Computed values

Formula & Case & Functional & Remark & ¹⁷O quadrupolar coupling constant C_Q [MHz] \\
\hline
amorphous InGaZnO4 cooled from the melt at 3 K/ps & O atom (bonded to 3 In and 1 Zn; 3.26 Å from the defect) at interstitial H (charge +1; as a hydroxyl; nearest metals In at 2.3 Å, Zn at 2.4 Å, Zn at 2.4 Å, Ga at 2.7 Å and In at 2.8 Å) & LAK on r²SCAN geometries & such values missed their lab check; a learned potential made the glass; includes a lasting rearrangement of the glass; the sign means little, as η is near 1 & 1.33 \\